Computed values

- monoclinic ordered Ge₀.₂₅Si₀.₇₅O₂ in C2, (001) in-plane biaxial strain of +1%: HSE06@PBE theoretical lowest direct band-gap energy E_dir 6.526 eV
- Ba2TiSnO6 in P4/mmm: HSE06 theoretical lowest direct band-gap energy E_dir 4.421 eV
- rhombohedral Bi₂O₆SrTi in R32: HSE06 theoretical lowest direct band-gap energy E_dir 1.636 eV
- tetragonal ordered Ga₀.₅Al₀.₅N in P4/mmm: LDA theoretical lowest direct band-gap energy E_dir 2.220 eV
- LuInSi2O7 in C2: HSEsol theoretical lowest direct band-gap energy E_dir 5.040 eV
- rhombohedral Mg₆O₇Zn in R3̄m, (0001) in-plane biaxial strain of +2.4%: LAK theoretical lowest direct band-gap energy E_dir 4.100 eV
- tetragonal ordered Si₀.₂₅Ge₀.₇₅ in P4̄m2, (001) in-plane biaxial strain of -2%: PBE theoretical lowest direct band-gap energy E_dir 0.816 eV
- chalcopyrite silver gallium sulfide, initial symmetry: Cc (No. 9): GLLB-SC theoretical lowest direct band-gap energy E_dir 2.230 eV [observed: band gap 2.75 eV (chalcopyrite)]
- rhombohedral YAlO₃ (yttrium orthoaluminate) in R32, (0001) in-plane biaxial strain of +1%: PBE+D2 theoretical lowest direct band-gap energy E_dir 4.069 eV
- monoclinic ordered Cs₀.₅Rb₀.₅Ga₃ in Cm, +3.6% [010]/[100] shear strain: revPBE theoretical lowest direct band-gap energy E_dir 0.568 eV
- AlGa2Sb3 in Imm2, at 8 GPa: PBEsol+D3(BJ) theoretical lowest direct band-gap energy E_dir 1.162 eV
- Ga₅InSeTe₅, 2D sheet, strained +2.25% along both in-plane axes: HSE06@PBE theoretical lowest direct band-gap energy E_dir 1.807 eV